First-principles data

| formula | symmetry | system | theory | remark | result |
|---|---|---|---|---|---|
| SrIr2P2 | P3221, #154 | p-type carriers | HSE06 + spin-orbit coupling | - | highest power factor over relaxation time (300 K) 15 ×10¹⁰ W/(m K² s); highest power factor over relaxation time (600 K) 29 ×10¹⁰ W/(m K² s); highest power factor over relaxation time (900 K) 39 ×10¹⁰ W/(m K² s) |
| Li2PdO2 | Immm | electrons | r2SCAN + spin-orbit coupling | - | highest power factor over relaxation time (300 K) 12 ×10¹⁰ W/(m K² s); highest power factor over relaxation time (600 K) 33 ×10¹⁰ W/(m K² s); highest power factor over relaxation time (900 K) 54 ×10¹⁰ W/(m K² s) |
| K2(OH)Br | P21/m, #11 | negative charge carriers (e⁻) | r2SCAN + spin-orbit coupling | - | highest power factor over relaxation time (300 K) 2.7 ×10¹⁰ W/(m K² s); highest power factor over relaxation time (600 K) 7.5 ×10¹⁰ W/(m K² s); highest power factor over relaxation time (900 K) 14 ×10¹⁰ W/(m K² s) |
| Pb2(BO3)Br | P321, #150 | negative charge carriers (e⁻) | HSE06 + spin-orbit coupling | - | highest power factor over relaxation time (300 K) 13 ×10¹⁰ W/(m K² s); highest power factor over relaxation time (600 K) 33 ×10¹⁰ W/(m K² s); highest power factor over relaxation time (900 K) 45 ×10¹⁰ W/(m K² s) |
| Ba2CaGa2As4 | C2/m | electrons | r2SCAN + spin-orbit coupling | The undoped crystal's own electrons and holes change the coefficient by 10 μV/K or more up to 10¹⁸ per cm³ at 300 K, up to 10¹⁹ at 600 K and up to 10²⁰ at 900 K, and the second set's often at heavier doping and lower temperature too. Those values hang on the gap, and on giving electrons and holes the same relaxation time. r2SCAN usually makes a gap too narrow. HSE06 gives these bands a gap of 0.52 eV | highest power factor over relaxation time (300 K) 10 ×10¹⁰ W/(m K² s); highest power factor over relaxation time (600 K) 25 ×10¹⁰ W/(m K² s); highest power factor over relaxation time (900 K) 33 ×10¹⁰ W/(m K² s) |
| CuAuS4 | P2/c, #13 | negative charge carriers (e⁻) | HSE06 + spin-orbit coupling | - | highest power factor over relaxation time (300 K) 22 ×10¹⁰ W/(m K² s); highest power factor over relaxation time (600 K) 46 ×10¹⁰ W/(m K² s); highest power factor over relaxation time (900 K) 61 ×10¹⁰ W/(m K² s) |
| K2BaCr2O8 | R-3m | holes | HSE06 + spin-orbit coupling | - | highest power factor over relaxation time (300 K) 7.8 ×10¹⁰ W/(m K² s); highest power factor over relaxation time (600 K) 16 ×10¹⁰ W/(m K² s); highest power factor over relaxation time (900 K) 19 ×10¹⁰ W/(m K² s) |
| ScWN3 | P21/m, #11 | negative charge carriers (e⁻) | HSE06 + spin-orbit coupling | - | highest power factor over relaxation time (with a coefficient of at least 100 microvolt per K, 300 K) 3.7 ×10¹⁰ W/(m K² s); highest power factor over relaxation time (with a coefficient of at least 100 microvolt per K, 600 K) 20 ×10¹⁰ W/(m K² s) |
| BiInSe3 | Cmc21, #36 | p-type carriers | HSE06 + spin-orbit coupling | - | highest power factor over relaxation time (300 K) 15 ×10¹⁰ W/(m K² s); highest power factor over relaxation time (600 K) 33 ×10¹⁰ W/(m K² s); highest power factor over relaxation time (900 K) 44 ×10¹⁰ W/(m K² s) |
| γ-BaAlF5 | - | p-type carriers | r2SCAN + spin-orbit coupling | The holes are so heavy that they may hop rather than move in bands, which the calculation assumes | highest power factor over relaxation time (300 K) 6.6 ×10¹⁰ W/(m K² s); highest power factor over relaxation time (600 K) 9.1 ×10¹⁰ W/(m K² s); highest power factor over relaxation time (900 K) 11 ×10¹⁰ W/(m K² s) |
| Li4Ca2MgSi2N6 | C2/m, #12 | negative charge carriers (e⁻) | HSE06 + spin-orbit coupling | - | highest power factor over relaxation time (with a coefficient of at least 100 microvolt per K, 300 K) 6.5 ×10¹⁰ W/(m K² s) |
| ordered Hg0.25Zn0.75Se | Pmn21, #31 | negative charge carriers (e⁻) | HSE06 + spin-orbit coupling | - | highest power factor over relaxation time (300 K) 1.4 ×10¹⁰ W/(m K² s); highest power factor over relaxation time (600 K) 3.7 ×10¹⁰ W/(m K² s); highest power factor over relaxation time (900 K) 6.6 ×10¹⁰ W/(m K² s) |
| BaCaGeS4 | P21/m, #11 | negative charge carriers (e⁻) | HSE06 + spin-orbit coupling | - | highest power factor over relaxation time (300 K) 8.1 ×10¹⁰ W/(m K² s); highest power factor over relaxation time (600 K) 21 ×10¹⁰ W/(m K² s); highest power factor over relaxation time (900 K) 33 ×10¹⁰ W/(m K² s) |
| LaBi3S6 | P21/m, #11 | negative charge carriers (e⁻) | HSE06 + spin-orbit coupling | - | highest power factor over relaxation time (300 K) 5.3 ×10¹⁰ W/(m K² s); highest power factor over relaxation time (600 K) 9.6 ×10¹⁰ W/(m K² s); highest power factor over relaxation time (900 K) 12 ×10¹⁰ W/(m K² s) |
| InBF4 | Pmn21 | holes | HSE06 + spin-orbit coupling | - | highest power factor over relaxation time (300 K) 27 ×10¹⁰ W/(m K² s); highest power factor over relaxation time (600 K) 40 ×10¹⁰ W/(m K² s); highest power factor over relaxation time (900 K) 43 ×10¹⁰ W/(m K² s) |
| Tl3ScF6 | Fm-3m | holes | HSE06 + spin-orbit coupling | - | highest power factor over relaxation time (300 K) 20 ×10¹⁰ W/(m K² s); highest power factor over relaxation time (600 K) 31 ×10¹⁰ W/(m K² s); highest power factor over relaxation time (900 K) 32 ×10¹⁰ W/(m K² s) |
| ordered Ba1.5Sr0.5Sn | Ibam, #72 | p-type carriers | HSE06 + spin-orbit coupling | - | highest power factor over relaxation time (300 K) 4.1 ×10¹⁰ W/(m K² s); highest power factor over relaxation time (600 K) 13 ×10¹⁰ W/(m K² s); highest power factor over relaxation time (900 K) 21 ×10¹⁰ W/(m K² s) |
| LaYO2Te | I4mm | holes | r2SCAN + spin-orbit coupling | - | highest power factor over relaxation time (300 K) 47 ×10¹⁰ W/(m K² s); highest power factor over relaxation time (600 K) 93 ×10¹⁰ W/(m K² s); highest power factor over relaxation time (900 K) 130 ×10¹⁰ W/(m K² s) |
| LaI3 | Cmcm, #63 | p-type carriers | HSE06 + spin-orbit coupling | - | highest power factor over relaxation time (300 K) 4.0 ×10¹⁰ W/(m K² s); highest power factor over relaxation time (600 K) 10 ×10¹⁰ W/(m K² s); highest power factor over relaxation time (900 K) 18 ×10¹⁰ W/(m K² s) |
| LuCuSn | P63mc, #186 | negative charge carriers (e⁻) | r2SCAN + spin-orbit coupling | The undoped crystal's own electrons and holes change the coefficient by 10 μV/K or more up to 10²¹ per cm³ at 300 K, up to 10²¹ at 600 K and up to 10²¹ at 900 K, and the second set's often at heavier doping and lower temperature too. Those values hang on the overlap, and on giving electrons and holes the same relaxation time. r2SCAN can close a real gap. HSE06 gives these bands no gap | highest power factor over relaxation time (300 K) 1.6 ×10¹⁰ W/(m K² s); highest power factor over relaxation time (600 K) 6.3 ×10¹⁰ W/(m K² s); highest power factor over relaxation time (900 K) 13 ×10¹⁰ W/(m K² s) |
| Zn3Al2S6 | R3, #146 | negative charge carriers (e⁻) | HSE06 + spin-orbit coupling | - | highest power factor over relaxation time (300 K) 9.5 ×10¹⁰ W/(m K² s); highest power factor over relaxation time (600 K) 28 ×10¹⁰ W/(m K² s); highest power factor over relaxation time (900 K) 45 ×10¹⁰ W/(m K² s) |
| Ca2Bi | I4/mmm, #139 | p-type carriers | HSE06 + spin-orbit coupling | - | highest power factor over relaxation time (300 K) 12 ×10¹⁰ W/(m K² s); highest power factor over relaxation time (600 K) 22 ×10¹⁰ W/(m K² s); highest power factor over relaxation time (900 K) 22 ×10¹⁰ W/(m K² s) |
| Zn2ScSbO6 | R3, #146 | p-type carriers | r2SCAN + spin-orbit coupling | - | highest power factor over relaxation time (300 K) 20 ×10¹⁰ W/(m K² s); highest power factor over relaxation time (600 K) 32 ×10¹⁰ W/(m K² s); highest power factor over relaxation time (900 K) 33 ×10¹⁰ W/(m K² s) |
| BaAuSeF | Cmme, #67 | p-type carriers | HSE06 + spin-orbit coupling | - | highest power factor over relaxation time (300 K) 5.8 ×10¹⁰ W/(m K² s); highest power factor over relaxation time (600 K) 11 ×10¹⁰ W/(m K² s); highest power factor over relaxation time (900 K) 15 ×10¹⁰ W/(m K² s) |